First-principles data

formula; case; theory; remark; enthalpy at 298 K relative to the separated reactants [kJ/mol]
an intermediate of the gas-phase ligand exchange InCp + AlCl3 → InCl + AlCpCl2; singlet, with both the old and the new bonds; r2SCAN-D4//ωB97X-D3(BJ); not checked against measurements; -88.0
reactant complex of the gas-phase reaction Ru(dmbd)(CO)2 + Si(NH2)4 → RuH(NHSi(NH2)3)(dmbd)(CO)2; "singlet; second reactant: a molecular model of an amino group; surface modeled: silicon nitride; dmbd: 2,3-dimethylbutadiene"; PW6B95-D3(BJ)//ωB97X-D3(BJ); not checked against measurements; -104.9
complex formed between HfI4 and SiH3OH in the gas phase before they react to yield Hf(OSiH3)I3 and HI; "singlet; second reactant: a molecular model of a lone silanol, in its smallest model; surface modeled: silica"; ωB97M-V//ωB97X-D3(BJ); not checked against measurements; -64.9
product complex of the gas-phase reaction Hf(N(CH3)2)3Cp + HOSiH2OSiH2OH → Hf(OSiH2OSiH2OH)(N(CH3)2)3 + CpH; "singlet; second reactant: a molecular model of a pair of neighbouring silanols; surface modeled: silica"; r2SCAN-D4//ωB97X-D3(BJ); not checked against measurements; -78.2
the reactant complex of the gas-phase reaction MoH2Cp2 + Si(OH)(NH2)3 → MoH2(OSi(NH2)3)Cp + CpH; "singlet; second reactant: a molecular model of a silanol on nitride; surface modeled: silicon nitride"; PBE0-D3(BJ)//ωB97X-D3(BJ); not checked against measurements; -38.4
intermediate of the gas-phase ligand exchange Ru(Me-amd)2(CO)2 + BH3 → RuH(Me-amd)(CO)2 + BH2N(C(CH3)(NCH3))(CH3); "singlet, with both the old and the new bonds; Me-amd: N,N'-dimethylacetamidinate"; ωB97M-V//ωB97X-D3(BJ); not checked against measurements; -197.3
intermediate complex in the ligand exchange WOCl4 + Al(CH3)3 → WO(CH3)Cl3 + Al(CH3)2Cl in the gas phase; in the singlet state, with the new bonds and those yet to be cleaved; PW6B95-D3(BJ)//ωB97X-D3(BJ); not checked against measurements; -48.8
intermediate complex in the ligand exchange IrF6 + Al(CH3)3 → Ir(CH3)F5 + Al(CH3)2F in the gas phase; quartet, whose only reacting bonds are the old Ir-F and the new Al-F; r2SCAN-D4//ωB97X-D3(BJ); "not checked against measurements; strong spin-orbit coupling is left out"; -189.9
reactant adduct in the vapor-phase ligand-exchange step ScCl3 + SiH2I2 → ScCl2I + SiH2ClI; calculated as a singlet; r2SCAN-D4//ωB97X-D3(BJ); not checked against measurements; -66.4
intermediate of the gas-phase oxidative addition Rh(acac)(CO) + SiH2Cl2 → Rh(SiH2Cl)(acac)Cl(CO); "singlet, with both the old and the new bonds; acac: acetylacetonate"; PW6B95-D3(BJ)//ωB97X-D3(BJ); not checked against measurements; -90.0
intermediate species in the vapor-phase oxidative addition Ni(CO)3 + SiH2Cl2 → Ni(SiH2Cl)Cl(CO)3; singlet spin state, has both the bonds the reaction breaks and those it forms, lies off the path; r2SCAN-D4//ωB97X-D3(BJ); not checked against measurements; 21.8
the reactant complex of the gas-phase silylation NiCl2 + SiH4 → Ni(SiH3)Cl + HCl; triplet; r2SCAN-D4//ωB97X-D3(BJ); not checked against measurements; -30.6
reactant complex of the gas-phase abstraction Ni(EtCp)2 + H → Ni(cyclo[C(CH2CH2)CHCHCHCH])(EtCp) + H2; doublet spin state; PW6B95-D3(BJ)//ωB97X-D3(BJ); not checked against measurements; -73.9
the reactant complex of the gas-phase ligand exchange CuI + Si2H6 → CuH + SiH3SiH2I; singlet; PBE0-D3(BJ)//ωB97X-D3(BJ); not checked against measurements; -99.9
the reactant complex of the gas-phase reaction Mo(MeCp)(CO)(NO) + Si(NH2)4 → MoH(NHSi(NH2)3)(MeCp)(CO)(NO); "singlet; second reactant: a molecular model of an amino group; surface modeled: silicon nitride"; r2SCAN-D4//ωB97X-D3(BJ); not checked against measurements; -155.3
the reactant complex of the gas-phase ligand exchange InCl3 + AlH(CH3)2 → InHCl2 + Al(CH3)2Cl; singlet; ωB97M-V//ωB97X-D3(BJ); not checked against measurements; -104.0
reactant complex of the gas-phase abstraction Ru(C2H5)Cp(CO)2 + NH2 → Ru(CH3CH)Cp(CO)2 + NH3; doublet spin state; PW6B95-D3(BJ)//ωB97X-D3(BJ); not checked against measurements; -10.1
the reactant complex of the gas-phase ligand exchange Si(CH3)3(N(CH3)2) + Zn(C2H5)2 → Si(CH2CH3)(CH3)3 + Zn(N(CH3)2)(C2H5); singlet; PBE0-D3(BJ)//ωB97X-D3(BJ); not checked against measurements; -35.8
pre-reactive complex for the protonolysis reaction TaCl5 + N2H4 → Ta(NH2NH)Cl4 + HCl in the gas phase; calculated as a singlet; PW6B95-D3(BJ)//ωB97X-D3(BJ); not checked against measurements; -120.6
the reactant complex of the gas-phase protolysis Rh(acac)(cod) + HCOOH → Rh(HCOO)(cod) + Hacac; "singlet; Hacac: acetylacetone (enol), acac: acetylacetonate, cod: 1,5-cyclooctadiene"; ωB97M-V//ωB97X-D3(BJ); not checked against measurements; -40.2
intermediate complex in the ligand exchange Rh(CH2CHCH2)(CO)2 + AlH3 → RhH(CO)2 + AlH2(CH2CHCH2) in the gas phase; in the singlet state, with the new bonds and those yet to be cleaved; r2SCAN-D4//ωB97X-D3(BJ); not checked against measurements; -80.1
post-reaction complex in the gas-phase reaction of SiCl3(CH2CH2CH3) with Si(O)(OSiH3)3 to give SiCl3(CH2CH2CH2) and Si(OH)(OSiH3)3; "doublet; second reactant: a molecular model of a non-bridging oxygen, which is an Si-O radical; surface modeled: silica"; PBE0-D3(BJ)//ωB97X-D3(BJ); not checked against measurements; -116.0
the reactant complex of the gas-phase reaction Al(CH3CH(CH3)O)(CH3)2 + cyclo[NHSiH2NHSiH2] → Al(cyclo[NSiH2NHSiH2])(CH3CH(CH3)O)(CH3) + CH4; "singlet; second reactant: a molecular model of a silazane ring of two Si; surface modeled: silicon nitride"; PW6B95-D3(BJ)//ωB97X-D3(BJ); "not checked against measurements; a structure keeps a stray imaginary mode"; -94.1
product complex of the gas-phase silylation MoH2Cp2 + SiH4 → MoH2(SiH3)Cp + CpH; calculated as a singlet; ωB97M-V//ωB97X-D3(BJ); not checked against measurements; 6.9
reactant complex of the gas-phase oxidative addition Ru(PhEt) + CH3CH2I → Ru(C2H5)(PhEt)I; "triplet; PhEt: ethylbenzene"; PBE0-D3(BJ)//ωB97X-D3(BJ) (ωB97X-V for some structures); not checked against measurements; -98.1
intermediate of the gas-phase ligand exchange Hf(N(CH3)2)4 + AlH3 → HfH(N(CH3)2)3 + AlH2(N(CH3)2); in the singlet state, with the new bonds and those yet to be cleaved; PW6B95-D3(BJ)//ωB97X-D3(BJ); not checked against measurements; -170.4
reactant complex of the gas-phase insertion Co(tmeda)Cl2 + SiCl2 → Co(SiCl3)(tmeda)Cl; "quartet; tmeda: tetramethylethylenediamine"; r2SCAN-D4//ωB97X-D3(BJ); not checked against measurements; -73.5
complex of In(CH3)2I with SiH2ICH3 formed when In(CH3)3 and SiH2I2 exchange ligands in the gas phase; calculated as a singlet; r2SCAN-D4//ωB97X-D3(BJ); not checked against measurements; -147.3
reactant complex of the gas-phase reaction HfCpCl3 + cyclo[NHSiH2NHSiH2] → Hf(cyclo[NSiH2NHSiH2])CpCl2 + HCl; "singlet; second reactant: a molecular model of a silazane ring of two Si; surface modeled: silicon nitride"; r2SCAN-D4//ωB97X-D3(BJ); "not checked against measurements; a structure keeps a stray imaginary mode"; -52.6
complex of Ta(CH3)F4 with Al(CH3)2F formed when TaF5 and Al(CH3)3 exchange ligands in the gas phase; calculated as a singlet; r2SCAN-D4//ωB97X-D3(BJ); not checked against measurements; -138.6
reactant complex of the gas-phase ligand exchange Rh(MeCp)(chd) + AlH3 → RhH(chd) + AlH2(MeCp); "singlet; chd: 1,3-cyclohexadiene"; PBE0-D3(BJ)//ωB97X-D3(BJ); not checked against measurements; -53.7
the reactant complex of the gas-phase oxidative addition Rh(Me-amd)(CO) + HCl → RhH(Me-amd)Cl(CO); "singlet; Me-amd: N,N'-dimethylacetamidinate"; ωB97M-V//ωB97X-D3(BJ); not checked against measurements; -65.3